Simulation summary

Q: What does r²SCAN give for polar orthorhombic Hf$_{0.5}$Zr$_{0.5}$O$_{2}$ with Ce substituting for 6.25% of the cations ((111) thin film under 0% biaxial strain, one quasirandom Hf$_{15}$Zr$_{15}$Ce$_{2}$O$_{64}$ supercell) (remark: not checked against measurements)?
A: The ⟨ε^S⟩, static relative permittivity is 24.9, the out-of-plane static relative permittivity of the film, strain-clamped is 25.1, the tr(ε$_{∞}$)/3 is 5.01, the static relative permittivity ε$_{r}$ along the long axis a at constant strain is 21.5, the ε$_{22}$^S (static) is 27.0 and the polar-axis (c) static dielectric constant, strain-clamped is 26.3.